DFT results

Compound & System & Theory & Mean energy of adsorption per adsorbed species at 0.7 nm⁻² (more negative = stronger binding, zero = unbound) [eV] & Mean energy of adsorption per adsorbed species at 3.0 nm⁻² (more negative = stronger binding, zero = unbound) [eV] & Mean energy of adsorption per adsorbed species at 4.4 nm⁻² (more negative = stronger binding, zero = unbound) [eV] & Mean energy of adsorption per adsorbed species at 5.9 nm⁻² (more negative = stronger binding, zero = unbound) [eV] & Mean energy of adsorption per adsorbed species at 7.4 nm⁻² (more negative = stronger binding, zero = unbound) [eV] & Mean energy of adsorption per adsorbed species at 8.9 nm⁻² (more negative = stronger binding, zero = unbound) [eV] \\
\hline
CH$_3$ on Ru(10-15) & surface cell area 1.35 nm² & RPBE//rev-vdW-DF2 & -2.11 & -2.00 & -1.80 & -1.71 & -1.61 & -1.46 \\